Compound & Symmetry & Case & Method & Remark & Result \\
\hline
Se2TeZn3 & No. 9 & (010) slab, film thickness 12.3 Å & DFT-PBEsol & - & surface energy 0.35 J/m^2 \\
barium titanium manganese selenide Ba2TiMnSe6 & - & (10-10)-cut slab, thickness ≈ 12 Å, Te substituted for the outermost Se & DFT-PBEsol & - & DOS near EF (about ±0.2 eV) 0.355 states/eV per atom; spin polarisation in the vicinity of the Fermi level 10.25 %; highest spin moment of any atom 2.689 Bohr magnetons \\
intermetallic ScCo4Zn & No. 216 & neutral zinc vacancy, supercell of 24 atoms & r2SCAN+rVV10 & - & DOS near EF (about ±0.4 eV) 0.857 states/eV per atom; spin polarisation in the vicinity of the Fermi level -57.40 %; total magnetic moment per cell 23.42 Bohr magnetons; highest spin moment of any atom 1.812 Bohr magnetons \\
intermetallic RhCo4Ga5 & No. 123 & (110) slab, film thickness 8.2 Å & DFT-r2SCAN & doubtful & DOS near EF (about ±0.2 eV) 0.441 states/eV per atom; spin polarisation in the vicinity of the Fermi level -7.82 %; highest spin moment of any atom 1.389 Bohr magnetons \\
CFO3Tl3 & No. 176 & boron at the carbon position, 1/4 substitution & r2SCAN+rVV10 & doubtful: the moment doesn't fit the electron count, so bands are partly filled on this k-mesh & total magnetic moment per cell 0.875 Bohr magnetons; highest spin moment of any atom 0.167 Bohr magnetons \\
barium aluminum telluride BaAl2Te4 & No. 125 & (101) slab, film thickness 10.5 Å & DFT-PBEsol & doubtful: the cells may differ in a second way, such as a distortion that only some of them made, so their differences needn't come from the stated change & IP 5.23 eV \\
intermetallic Y3PdCu2 & No. 123 & - & AM05 & - & DOS near EF (about ±0.4 eV) 0.751 states/eV per atom \\
Sr2LaRh & Cm & - & DFT-r2SCAN & - & unit-cell parameter a 7.292 angstrom; unit cell dimension b 4.210 angstrom; lattice constant c 10.88 angstrom \\